First-principles data

- BaSrS2 (P4/nmm): r²SCAN+rVV10 m_e* in the ab plane 0.35 m_0, electron m* (∥ c) 1.6 m_0
- tungsten(VI) oxide (Pm): r²SCAN + SOC spin-orbit-induced spin splitting in the valence band 8 meV, magnitude of the conduction-band spin splitting 100 meV
- BaIn4Ga3 (P4/mmm): r2SCAN meta-GGA distance between nearest gallium atoms 2.53 Å, first-neighbor distance r(In–Ga) 2.85 Å, first-neighbor distance r(Ba–In) 3.64 Å
- strontium pyrovanadate (P-1): r2SCAN meta-GGA Bader volume averaged over Sr sites 16.7 Å3, Bader volume averaged over V sites 7.3 Å3, Bader volume averaged over O sites 15.7 Å3
- MoOF2 (Immm): r²SCAN+U+rVV10 O quadrupolar coupling constant C_Q (absolute value) 0.520 MHz, O NQR frequency ν_NQR (highest line) 0.154 MHz, principal component of the electric field gradient at the fluorine site -8.72 ×10²¹ V/m², electric field gradient asymmetry η at the fluorine nucleus 0.91
- PuNiBaS3 (Cmcm): r2SCAN meta-GGA Bader volume averaged over Ba sites 25.9 Å3, Bader volume averaged over Ni sites 13.3 Å3, Bader volume averaged over Pu sites 19.0 Å3, Bader volume averaged over S sites 26.4 Å3
- MgRbCsBr4 (P21/m): r²SCAN+rVV10 valence-band separation E_v1 − E_v2 0.00 eV
- CoV5(PO4)6 (P1): r²SCAN+U on-site magnetic moment m_Co 2.60 μ_B
- Cu2AcKSb2 (P-3m1): r²SCAN+rVV10 ΔE_f -0.66 eV/atom
- Au2CuMn (Fm-3m): r2SCAN meta-GGA Bader volume averaged over Mn sites 10.6 Å3, Bader volume averaged over Cu sites 11.6 Å3, Bader volume averaged over Au sites 19.9 Å3
- CrB-type IrTh: r2SCAN meta-GGA first-neighbor distance r(Th–Ir) 2.90 Å
- TiNb5C5 (C2/m): r2SCAN meta-GGA principal component of the electric field gradient at the titanium site -1.74 ×10²¹ V/m², electric field gradient asymmetry η at the titanium nucleus 0.94, Ti quadrupolar coupling constant C_Q (absolute value) 10.4 MHz, Ti NQR frequency ν_NQR (highest line) 2.02 MHz
- NpSrNaBr6 (P-31c): r²SCAN+rVV10 calculated bandgap 1.90 eV
- Mn2DyGe2 (I4/mmm): r2SCAN meta-GGA first-neighbor distance r(Mn–Ge) 2.50 Å, first-neighbor distance r(Dy–Ge) 3.14 Å
- ZnPdNiZr (F-43m): r2SCAN meta-GGA cell volume per atom 15.2 Å³/atom
- MnSb3 (Pnma): r2SCAN meta-GGA principal component of the electric field gradient at the manganese site -1.25 ×10²¹ V/m², electric field gradient asymmetry η at the manganese nucleus 0.80, Mn quadrupolar coupling constant C_Q (absolute value) 9.96 MHz, Mn NQR frequency ν_NQR (highest line) 2.72 MHz
- C13H10BrClN2PdS (P-1): r²SCAN+rVV10 hole effective mass at 3° from [1−1−1] 2.2 m_0, hole effective mass at 27° from [111] 27 m_0, hole effective mass at 12° from [01−1] 49 m_0
- Fe3MoV4 (Pmmm): r2SCAN meta-GGA shear modulus μ 88.3 GPa, modulus of elasticity 218 GPa, ν 0.23, ρ 7.39 g/cm3, bulk modulus (K) 135 GPa, universal anisotropy 0.03
- RuCrVGe (F-43m): r2SCAN meta-GGA 3d orbital population per V atom (occupied states) 3.8, mean energy of the filled vanadium 3d states measured from the Fermi level -2.64 eV, 3d orbital population per Cr atom (occupied states) 5.3, mean energy of the filled chromium 3d states measured from the Fermi level -2.21 eV, 4d orbital population per Ru atom (occupied states) 7.5, mean energy of the filled ruthenium 4d states measured from the Fermi level -3.40 eV
- ZnNa2SiTe4 (I-42m): r²SCAN+rVV10 shifted to the HSE06 gap calculated absorption onset relative to the band gap 0.89 eV, energy at which direct absorption first reaches 10 per micrometre 2.60 eV, 589 nm absorption coefficient due to k-conserving transitions 1.2 per μm, maximum theoretical PV efficiency for a 0.5-micrometer-thick absorber (direct absorption only) 13.2 %
- CeAsO4 (P21/c): r²SCAN+U Bader volume averaged over Ce sites 17.2 Å3, Bader volume averaged over As sites 7.6 Å3, Bader volume averaged over O sites 14.3 Å3
- ScCa2NaCl8 (P2/m): r²SCAN+rVV10 ΔE_f -2.58 eV/atom
- TcNa2Cl2F4 (C2/m): r2SCAN meta-GGA on-site magnetic moment m_Tc 1.70 μ_B, on-site magnetic moment m_Cl 0.04 μ_B, on-site magnetic moment m_F 0.07 μ_B
- InRh5Y6 (Immm): r2SCAN meta-GGA reflectance trough wavelength 460 nm, reflectance at the dip 36 %